Compound & Symmetry & Case & Theory & Remark & Result \\
\hline
LiRbCN2 & P2/c & - & DFT-HSE06 & - & computed bandgap 4.6 eV \\
MnMgS2 & R3m & - & DFT-r2SCAN & - & C11 92.9 GPa; C12 47.3 GPa; C13 41.3 GPa; C33 98.4 GPa; C44 17.0 GPa; C14 -8.2 GPa \\
Zr5Co2Bi & I4/mcm & - & DFT-r2SCAN & - & nearest-neighbour Zr–Co distance 2.65 Å; nearest-neighbour Zr–Bi distance 3.13 Å \\
Rh3Hf2Sc & P4/mmm & - & DFT-r2SCAN & - & interband imaginary permittivity ε″ at 0.5 eV 51; interband imaginary permittivity ε″ at 0.75 eV 21; interband imaginary permittivity ε″ at 1 eV 11; interband imaginary permittivity ε″ at 1.25 eV 10; interband imaginary permittivity ε″ at 1.5 eV 10; interband imaginary permittivity ε″ at 2 eV 9.4 \\
UNd2Cs2S6 & C2/m & - & r2SCAN+rVV10 & 4f levels left out & energy above hull (E_hull) 18 meV atom⁻¹; density 4.52 g/cm3; total magnetization excluding 4f moments 0.00 μB per formula unit \\
CdK6O4 & P63mc & - & DFT-r2SCAN & - & bandgap (r2SCAN, SOC not included) 2.16 eV \\
C20H40Ag2N2O6S8 & P-1 & - & DFT-HSE06 & - & computed bandgap 4.3 eV \\
ordered Zr0.2Ti0.8Rh & P4/mmm & - & DFT-r2SCAN & - & average volume per atom 15 Å3/atom \\
AlPd12Sb3 & P4/mmm & Sb-121 Mossbauer data & DFT-r2SCAN & - & average isomer shift relative to InSb 0.43 mm/s \\
MnV(PO4)2F2 & P-1 & - & r2SCAN+U & - & electric field gradient Vzz at Mn -0.57 ×10²¹ V/m²; Mn quadrupolar asymmetry parameter ηQ 0.32; magnitude of the Mn quadrupole coupling constant 4.51 MHz; Mn NQR frequency ν_NQR (highest line) 1.33 MHz; electric field gradient Vzz at V 3.12 ×10²¹ V/m²; V quadrupolar asymmetry parameter ηQ 0.42 \\
U3O7S & Pm & - & r2SCAN+U shifted to the HSE06 gap & - & refractive index extrapolated to infinite wavelength 2.49; optical permittivity ε_opt 6.22; optical constant n at 589 nm 2.85; zero-frequency electronic birefringence Δn(0) 0.433; birefringence at 589 nm 0.915; energy at which direct absorption first reaches 1 per micrometre 2.26 eV \\
Sn3SeS2 & Immm & - & r2SCAN+rVV10 & - & CIELAB lightness 81; CIE a* 1; CIELAB b* -4; colour coordinate C* (CIELAB) 4 \\